Crystal & Case & Theory & Bond length from W to the ligand's O on N [Å] & Bond length from W to the ligand's carbonyl O [Å] & Shortest bond length from W to oxo [Å] & Longest bond length from W to oxo [Å] & Bond length from W to hydroxide [Å] & Bond length from W to water [Å] \\
\hline
[WO2(C2H4NO2)(OH)(H2O)] dissolved in water & distorted octahedral, singlet, ligand bound by 1 O on N and 1 carbonyl O, protonated at amide N; ligand, in any protonation state: acetohydroxamate & B3LYP-D4/C-PCM with no outer waters & 2.044 & 2.192 & 1.734 & 1.741 & 1.918 & 2.392 \\